rMS-RPBEl run on tetragonal PtAu₂Zn (No. 123), on the lattice of NiAu2Zn (remark: doubtful) finished: mean Fermi velocity = 6.237 10⁵ m/s
vdW-DF-cx run on tetragonal Mg₄IrCu (No. 97) finished: density of states within about 0.4 eV of the Fermi level = 0.285 states/eV per atom
PBEsol run on orthorhombic Nb₂RuCu (No. 65) finished: density of states within about 0.2 eV of the Fermi level = 0.849 states/eV per atom, mean Fermi velocity = 4.540 10⁵ m/s, shear modulus (Hill average) = 62.19 GPa, Young's modulus (Hill average) = 170.3 GPa, Drude plasma energy (mean over directions) = 6.145 eV, resistivity times mean free path, ρλ (mean over directions) = 7.154 10⁻¹⁶ Ω m²
rVV10 run on monoclinic Ge₂STe₃ (No. 8) finished: formation energy = -0.03 eV/atom
PBEsol run on monoclinic InAl₂NSb₂ (No. 8) finished: volume = 22.2 Å³/atom
PBEsol run on Sn5SeTe4 (R-3m) finished: lowest optical phonon at the zone centre (negative if imaginary) = 29.80 cm⁻¹
SCAN+rVV10 run on tetragonal FrRbK₂OBr₂ (No. 107) finished: theoretical smallest direct gap = 1.258 eV
PET-OMat-S (machine-learned potential) run on rhombohedral CdHg₄Zn₃Se₈ (No. 160) finished: lowest optical phonon at the zone centre (negative if imaginary) = 15.82 cm⁻¹, mean lattice thermal conductivity at 300 K = 0.973 W/(m K), lattice thermal conductivity across the c axis at 300 K = 1.053 W/(m K), lattice thermal conductivity along the c axis at 300 K = 0.811 W/(m K), mean lattice thermal conductivity at 300 K with a single isotope of each element = 0.979 W/(m K)